First-principles data

## elementary step SiH2Cl2* → SiHCl2* + H* on the Si termination of Mo3Si(110) at 17.0 nm⁻² O precoverage, lateral cell area: 1.35 nm²
RPBE//rev-vdW-DF2 results
remark: the layer has a lower arrangement that the search missed; the barrier may be too high, as the path starts above the reactants' lowest state; the surface itself rearranges; counts from the reactant's rearranged layer; the top may be too high, as its layer is in a higher form than the reactant's; the search may have missed a lower arrangement of the layer; may include a further rebuilding of the surface
ETS relative to the gas-phase reactant: 7.44 eV

## cubic rhodium aluminide [Pm-3m], Li diffusion via vacancies, substitutional on the Al site, paired with V_Al
r²SCAN results
remark: not checked against measurements; may not be converged with the cell's size
solute–vacancy binding energy (positive = attractive): -0.21 eV

## α-cristobalite SiO2(101) surface with 4.9 single silanol groups per nm², band of the umbrella of CH3 bonded to Al (3 modes per cell) at the reacting site after the step O-SiMe3* + [AlMe2(OiPr)]2 → O-Al2Me3(OiPr)2* + SiMe4 (earlier: SiMe3(NMe2) binds at O-H and loses NMe2 as HNMe2), A_cell = 1.6 nm²
r2SCAN+rVV10 results
remark: such values missed their lab check in r2SCAN+rVV10; the product may have lower forms
intensity-weighted band centre (harmonic): 1202 1/cm
harmonic frequency with H replaced by D: 950 1/cm

## one Ag adatom on the Au(111) surface biaxially compressed by 1.5%
transition-state theory on RPBE with r2SCAN+rVV10's prefactor results
remark: not checked against measurements; only a scale, as the barrier is under 3 kT
rate constant k_hop(25 °C) per path, easiest direction: 1.2e+11 s⁻¹
rate constant k_hop(100 °C) per path, easiest direction: 2e+11 s⁻¹
rate constant k_hop(250 °C) per path, easiest direction: 3.6e+11 s⁻¹
rate constant k_hop(400 °C) per path, easiest direction: 4.9e+11 s⁻¹

## monoclinic zirconium dioxide, Pb-on-Zr substitution (Pb_{Zr}), total spin moment of 1 μB in the +1 charge state and 0 μB in the 0 charge state
HSE results
remark: such values missed their lab check
effective phonon energy at charge +1, +1/0 configuration coordinate: 32 meV
E(q = 0, Req of q = +1) − E(q = 0, Req of q = 0): 1.48 eV
mean number of phonons emitted (Huang–Rhys factor) on relaxing in charge state 0 from the charge +1 geometry: 35
effective phonon energy at charge 0, +1/0 configuration coordinate: 38 meV
full width at half maximum of the emission band at 0 K for electron capture at charge +1: 0.67 eV

## amorphous multicomponent oxide with In, Ga and Zn cations in a mole ratio of 1:2:1, O atom (bonded to 1 In, 2 Ga and 1 Zn at 1.88 to 2.46 Å), pristine, quenched model 5
r²SCAN results
remark: such values missed their lab check; a learned potential made the glass
¹⁷O C_Q: -2.15 MHz
quadrupole asymmetry parameter η: 0.31

## H-terminated Si(100)-(2×1) (initially one H per dimer atom) with 1.7 H atoms per nm² replaced by I, recoil ejection of SiI from the surface, outward momentum normal to the surface imparted to the entire SiI moiety, attached via 3 Si–Si bonds with its Si lying 2.28 Å beneath the topmost atom, 1.18 nm² simulation cell, 0 K
r2SCAN+rVV10 on r2SCAN geometries results
remark: the same calculation in r2SCAN missed its lab check on differences between elements' cohesive energies
energy to remove a neutral SiI fragment to infinity without any relaxation: 6.70 eV

## cubic yttria, Y vacancy defect paired with an O vacancy defect (Vac_{Y}–Vac_{O}), q = 0, S = 1/2, 6-fold coordinated Y site with a mean O–Y distance of 2.28 Å, approximate C1 symmetry
r2SCAN on HSE06 geometries results
remark: this charge is never the stable one
net spin magnetization summed over all O sites: 1.03 electrons
net spin magnetization summed over all Y sites: -0.03 electrons

## anatase-type TiO2 with Ti-site co-doping by 1 Y and 1 Sb per 16 formula units, most stable configuration found, fully relaxed cell, C2 symmetry
r2SCAN+rVV10 results
remark: not checked against measurements
O weight at the valence band maximum (VBM): 0.96
normalized projection of the CBM onto Ti atoms: 0.97

## cubic rhodium metal [Fm-3m], Ir randomly substituted for Rh, 5.8 defects per 100 lattice sites, static lattice, directionally averaged
PBEsol + Kubo-Greenwood results
remark: the extrapolation to zero broadening is over 20% unsure; may be somewhat high, as the method gives the perfect crystal a resistivity too; spin-orbit coupling, which is left out, would probably raise it
ρ_res: 1.2 uOhm cm
specific residual resistivity of the defects ρ0/c: 0.21 μΩ cm per % of sites

## α-aluminum oxide, O self-interstitial paired with a Hf-on-Al substitution (O_{i}–Hf_{Al}), charge state +1
r²SCAN results
QTAIM charge of a single O atom 3.3 Å away from the defect centre: -1.67 e
QTAIM charge of a single O atom 3.4 Å away from the defect centre: -1.67 e
QTAIM charge of a single Al atom 3.7 Å away from the defect centre: 2.51 e
QTAIM charge of a single O atom 3.7 Å away from the defect centre: -1.67 e
QTAIM charge of a single O atom 3.8 Å away from the defect centre: -1.67 e

## hydrogen-containing amorphous carbon (36 at.% H, cell formula C96H54), reaction C=C + NH3 → C(NH2)-CH of one molecule with one C=C bond, at one 1.36 Å bond picked for a low transition state, with the attacked C bonded to 3 C, and the double bond's other C to 3 C at angles of 117° and 124° to the bond
transition-state theory on r2SCAN+rVV10 results
remark: not checked against measurements; the glass is a bond-switching model; no tunnelling or back reaction
log₁₀ A (pre-exponential factor A in s⁻¹, with zero-point correction, 900 °C): 12.4

## the aqueous cleavage of the Si-O bond of Si(OSiH3)(OH)F-OSiH3 (a cluster model of SiO2) by HF with HCl, 3 further explicit waters, etchant at 1 mol/L, its parts already together, associative path
B3LYP-D4/C-PCM results
remark: this method missed its lab check
ΔG(lower → upper point) at T = 25 °C using the barrier-determining pair from ωB97M-V: 56.8 kJ/mol

## reaction Ir(C2H4)2(acac)(g) → Ir(s) + 2 CH2CO(g) + 2 C2H4(g) + 1/2 C2H2(g) + H2(g), acac: acetylacetonate
ωB97M-V with measured sublimation enthalpies results
remark: this method missed its lab check
enthalpy of reaction at 298 K: 3.67 eV

## hexagonal tantalum disilicide [P6222], boron trapped by the tantalum vacancy
PBEsol on rescaled r2SCAN geometries results
remark: not checked against measurements
log10 of the vacancy concentration per host atom required to trap 50% of the B at 100 °C: -8.4
log10 of the vacancy concentration per host atom required to trap 50% of the B at 400 °C: -5.1
log10 of the vacancy concentration per host atom required to trap 50% of the B at 800 °C: -3.6

## a-GaZnO (Ga:Zn = 1:5), O atom (bonded to 5 Zn at 2.01 to 2.13 Å), pristine, quenched model 3
HSE06 on r2SCAN geometries results
remark: such values missed their lab check; a learned potential made the glass
¹⁷O C_Q: 2.60 MHz